When lutetium chromium carbide (LuCrC₂) (Pnma, no. 62) is calculated with DFT-r2SCAN, the bulk modulus is 188 GPa.